First-principles data

YSc$_{2}$Al$_{3}$N$_{6}$ (space group Amm2, No. 38) by mBJ => reciprocal of the direction-averaged inverse hole effective mass 0.536 mₑ
beta-Mg2P2O7 (space group C2/m) by DFT-PBEsol => reciprocal of the direction-averaged inverse hole effective mass 2.180 mₑ
akimotoite (MgSiO3) (space group R-3), -3% biaxial strain in the (0001) plane, other dimensions held by DFT-PBEsol (remark: doubtful) => reciprocal of the direction-averaged inverse hole effective mass 2.774 mₑ
AlInO$_{3}$ (space group R32, No. 155), keeping the ScInO$_{3}$ lattice by DFT-PBEsol (remark: doubtful) => reciprocal of the direction-averaged inverse hole effective mass 7.227 mₑ
ScInN$_{2}$ (space group P4/mmm, No. 123), +1.5% uniaxial deformation along [001], cell otherwise fixed by DFT-PBE (remark: doubtful: the gap is so narrow that the bands may be inverted) => reciprocal of the direction-averaged inverse hole effective mass 0.532 mₑ
CsLiNiF$_{6}$ (space group F-43m, No. 216) by PBE+U (remark: doubtful) => reciprocal of the direction-averaged inverse hole effective mass 6.471 mₑ
Ag3AsS3 (space group R3c), -1.2% biaxial strain in the (0001) plane by DFT-r2SCAN => reciprocal of the direction-averaged inverse hole effective mass 0.549 mₑ, strain energy 0.616 meV per atom, average in-plane stress (tensile positive) -0.372 GPa
Hf2SSe3 (space group P3m1) by PBE+D3(BJ) (remark: doubtful: the gap is so narrow that the bands may be inverted) => reciprocal of the direction-averaged inverse hole effective mass 0.251 mₑ
In$_{6}$Te$_{2}$Se$_{3}$S (space group Cm, No. 8) by r2SCAN+rVV10 => reciprocal of the direction-averaged inverse hole effective mass 0.245 mₑ
SnPSe$_{3}$ (space group P2$_{1}$/c, No. 14), -1% [100] uniaxial strain by DFT-PBE => reciprocal of the direction-averaged inverse hole effective mass 0.827 mₑ, strain energy 0.354 meV per atom, uniaxial normal stress (compression negative) -0.387 GPa
ZrSn3S8 (space group R-3m), +1.5% biaxial strain in the (0001) plane, other dimensions held by DFT-PBE (remark: doubtful) => reciprocal of the direction-averaged inverse hole effective mass 1.065 mₑ
Pb$_{2}$HfZrO$_{6}$ (space group P4mm, No. 99) by LAK => reciprocal of the direction-averaged inverse hole effective mass 0.626 mₑ
Al$_{4}$Se$_{3}$S (space group P3m1, No. 156) by PBE+D3(BJ) => reciprocal of the direction-averaged inverse hole effective mass 0.457 mₑ
Ge5STe4 (space group Cm), +1.2% biaxial strain in the (001) plane by DFT-PBEsol (remark: doubtful) => reciprocal of the direction-averaged inverse hole effective mass 0.114 mₑ
YInGa$_{2}$O$_{6}$ (space group R3, No. 146) by DFT-PBEsol (remark: doubtful) => reciprocal of the direction-averaged inverse hole effective mass 1.865 mₑ
ScIn$_{2}$AlN$_{4}$ (space group P3m1, No. 156) by DFT (LDA) => reciprocal of the direction-averaged inverse hole effective mass 0.589 mₑ
SiO2 (space group I4/mmm) by GLLB-SC (remark: doubtful) => reciprocal of the direction-averaged inverse hole effective mass 1.899 mₑ
Cd$_{4}$Se$_{3}$Te (space group Cm, No. 8) by vdW-DF-cx (remark: doubtful: the gap is so narrow that the bands may be inverted) => reciprocal of the direction-averaged inverse hole effective mass 0.107 mₑ
Ga$_{6}$AsN$_{5}$ (space group P31m, No. 157), (0001) in-plane biaxial strain of +0.8% by DFT-PBE => reciprocal of the direction-averaged inverse hole effective mass 0.293 mₑ, strain energy 1.612 meV per atom, average in-plane stress (tensile positive) 2.430 GPa
Ge$_{6}$SeTe$_{5}$ (space group Cm, No. 8), (001) in-plane biaxial strain of +1% by SCAN => reciprocal of the direction-averaged inverse hole effective mass 0.170 mₑ, strain energy 1.013 meV per atom, average in-plane stress (tensile positive) 0.654 GPa
Si2GeO6 (space group C2) by DFT-PBE (remark: doubtful) => reciprocal of the direction-averaged inverse hole effective mass 3.562 mₑ
Ca$_{2}$SbTaO$_{6}$ (space group I4/m, No. 87) by DFT-PBE => reciprocal of the direction-averaged inverse hole effective mass 0.386 mₑ
GaBP$_{2}$ (space group R3m, No. 160) by revPBE => reciprocal of the direction-averaged inverse hole effective mass 0.265 mₑ
LuAlO3 (space group C2/m), at 4 GPa by DFT-PBE (remark: doubtful) => reciprocal of the direction-averaged inverse hole effective mass 1.253 mₑ
GeSi$_{2}$N$_{4}$ (space group Pm, No. 6), (001) in-plane biaxial strain of +1.5% by DFT-PBEsol => reciprocal of the direction-averaged inverse hole effective mass 1.097 mₑ, strain energy 6.083 meV per atom, average in-plane stress (tensile positive) 5.929 GPa
SnSi3Ge4 (space group P-4m2) by DFT-r2SCAN => reciprocal of the direction-averaged inverse hole effective mass 0.125 mₑ
CsSb2Se4 (space group P-1), +2% biaxial strain in the (001) plane by DFT-r2SCAN => reciprocal of the direction-averaged inverse hole effective mass 0.632 mₑ
Sn$_{5}$MgO$_{6}$ (space group P4mm, No. 99), (001) in-plane biaxial strain of +2.25% by rev-vdW-DF2 => reciprocal of the direction-averaged inverse hole effective mass 1.508 mₑ, strain energy 8.539 meV per atom, average in-plane stress (tensile positive) 3.418 GPa
BiAlO$_{3}$ (space group R3m, No. 160) by revPBE => reciprocal of the direction-averaged inverse hole effective mass 1.407 mₑ
InGa$_{2}$Al$_{2}$P$_{5}$ (space group Cm, No. 8), keeping the InGa$_{2}$Al$_{2}$As$_{5}$ lattice by DFT (LDA) => reciprocal of the direction-averaged inverse hole effective mass 0.203 mₑ
Mg$_{7}$ZnO$_{8}$ (space group Cmmm, No. 65), -0.75% [100] uniaxial strain by DFT (LDA) (remark: doubtful) => reciprocal of the direction-averaged inverse hole effective mass 1.764 mₑ
LaYAl$_{2}$O$_{6}$ (space group P4/mmm, No. 123) by DFT-PBE (remark: doubtful) => reciprocal of the direction-averaged inverse hole effective mass 0.868 mₑ